Within DFT (PBE), Zr replacing Nb in rhombohedral KNbO3 (substitution level 1/7) is found to have a substitution energy of 0.38 eV.

Au replacing Mg in CaMgHf2P4 in P4/mmm (substitution level 1/8) was studied in rev-vdW-DF2 (remark: doubtful: it includes the strain energy of another functional's geometry), where its substitution energy equals 1.97 eV.

Within SevenNet-0 (machine-learned potential), F replacing O (site 2 of 4) in Ag2PdP2O7 in C2/c (substitution level 1/14) is found to have a substitution energy of 0.44 eV.

Within MACE-MPA-0 (machine-learned potential), an Au substitutional in bcc Ta (substitution level 1/32) is found to have a substitution energy of -0.34 eV.

Ga replacing Al (10-fold site) in CaCoAuAl9 in P-6m2 (substitution level 1/18) was studied in DFT (r2SCAN) (remark: doubtful: it includes the strain energy of another functional's geometry), where its substitution energy equals 0.17 eV.

Sc substituting for Hf in CaHfAs2 in R-3m (under -0.5% of biaxial strain in the (0001) plane ({111} on the underlying cubic axes), 1 in 7) was studied in DFT (PBEsol), where its substitution energy equals -0.24 eV.

Nb replacing Zr in Sr2ZrTiO6 in I4/m (substitution level 1/4) was studied in SevenNet-l3i5 (machine-learned potential), where its substitution energy equals 2.04 eV.

Ni replacing Fe in FeCu4Al5 in P4/mmm (substitution level 1/4) was studied in DFT (PBE) (remark: doubtful: it includes the strain energy of another functional's geometry), where its substitution energy equals -0.32 eV.

Sb replacing P in Ga2Al2N2AsP in P2 (substitution level 1/4) was studied in DFT (PBE), where its substitution energy equals 2.02 eV.

Within PET-OMAD-S (machine-learned potential), Ge replacing As (site 7 of 7) in SbAs7 in Pm (substitution level 1/28) (remark: doubtful: it includes the strain energy of another functional's geometry) is found to have a substitution energy of -0.04 eV.

Within DFT (r2SCAN), Sn replacing Sb in Na3SbSeS3 in R3m (substitution level 1/4) is found to have a substitution energy of 0.47 eV.

Within revPBE+D3(BJ), Cl replacing Te in hexagonal CdTe (substitution level 1/18) (remark: doubtful: it includes the strain energy of another functional's geometry) is found to have a substitution energy of 0.20 eV.

Pb substituting for Hf in TiHfCN in R3m (1 in 7) was studied in TPSS (remark: doubtful: it includes the strain energy of another functional's geometry), where its substitution energy equals 8.13 eV.

Sb replacing Ta in TaSnSe4 in P-3m1 (substitution level 1/4) was studied in rev-vdW-DF2, where its substitution energy equals 1.29 eV.

Within DFT (r2SCAN), Se replacing P (site 1 of 4) in Cu4SnP10 in R3m (substitution level 1/20) is found to have a substitution energy of 1.02 eV.

Si substituting for N in H4NF in P63mc (1 in 6) was studied in LAK (remark: doubtful: it includes the strain energy of another functional's geometry), where its substitution energy equals 6.59 eV.

Within DFT (PBE), Nb replacing vanadium in VCoSi in I-4m2 (at a (001) biaxial strain of -1% (ordered structure's axes), site fraction 1/8) (remark: doubtful: it includes the strain energy of another functional's geometry) is found to have a substitution energy of 0.11 eV.

Within DFT (r2SCAN), Sb replacing Nb in NbO in Pm-3m (substitution level 1/12) is found to have a substitution energy of 4.20 eV.

Bi substituting for W in WMoSe4 in P-6m2 (under +2.4% of biaxial strain in the (0001) plane, 1 in 4) was studied in PET-OMat-S (machine-learned potential) (remark: doubtful: it includes the strain energy of another functional's geometry), where its substitution energy equals 4.62 eV.

Within DFT (r2SCAN), vanadium replacing W in WMo2C3 in P-6m2 (substitution level 1/4) is found to have a substitution energy of 0.04 eV.

Within PET-OMat-S (machine-learned potential), Sb substituting for P (site 2 of 4) in InGa3P4 in R3m (1 in 16) is found to have a substitution energy of 0.90 eV.

Within SevenNet-0 (machine-learned potential), N replacing O (site 4 of 4) in Mg4Zn3O7 in C2/m (substitution level 1/21) is found to have a substitution energy of 4.16 eV.

Within PW91, W substituting for Nb (next to 3 C and 3 N) in Nb3CN2 in P-6m2 (1 in 12) (remark: doubtful: it includes the strain energy of another functional's geometry) is found to have a substitution energy of 0.54 eV.

P replacing S in Cd2SSe in P3m1 (substitution level 1/9) was studied in DFT (PBEsol) (remark: doubtful: it includes the strain energy of another functional's geometry), where its substitution energy equals 2.24 eV.